Computed values

formula  system  method  remark  activation energy Ea measured from the adsorbed state [eV]  transition state energy ETS referenced to the non-interacting reactants [eV]  reverse energy barrier from the product state before desorption [eV]  largest energy rise from any state to any later state along the reaction coordinate, including product desorption [eV]
α-cristobalite SiO2(101) surface with 4.9 single silanol groups/nm²  reaction O-H* + BEt3 → O-BEt2* + C2H6 (first ligand exchange), simulation cell of area 1.63 nm²  rev-vdW-DF2//r²SCAN+rVV10  r2SCAN+rVV10 missed its lab check on barriers  0.91  0.41  2.23  0.91